First-principles data

Crystal  System  Method  Smaller of the two new silicon–germanium bond lengths in the product structure [angstrom]  Length of the longer of the two newly formed Si–Ge bonds in the product [angstrom]
clean Ge(001)-(2×1)  reaction Si4H10(g) → Si2H5* + Si2H5* (dissociative adsorption; the two halves go to facing atoms of two dimer rows) at whichever two nearby dimer atoms give the lowest path (bare Ge and bare Ge), 2.56 nm² surface cell  r2SCAN+rVV10  2.38  2.40